First-principles data

InGaZnO₄ (amorphous), O atom (bonded to 2 In and 2 Ga; 3.15 Å from the defect) at an O vacancy (charge 0; the missing O was bonded to 1 In, 1 Ga and 2 Zn; nearest metals Zn at 1.5 Å, Ga at 2.0 Å, Zn at 2.3 Å, In at 2.9 Å and Ga at 3.3 Å)
functional: r2SCAN meta-GGA
remark: such values missed their lab check; a learned potential made the glass
¹⁷O QCC (C_Q): -2.11 MHz
η (EFG): 0.65